Computed values

formula  case  method  net spin within the atom's Voronoi cell [electrons]  PAW-sphere s spin population of the atom [electrons]  p-orbital spin population in the atom's PAW sphere [electrons]  Nd↑ − Nd↓ in the atom's PAW sphere [electrons]
silicon  defect pair of an interstitial manganese atom and a substitutional boron atom, charge +1, spin 5/2, about C3v symmetry, nucleus: Si with 4 Si at 2.35 to 2.36 Å, 4.84 Å from the atom with the most spin, mean of 3 alike  HSE06  0.021  0.002  0.007  0.001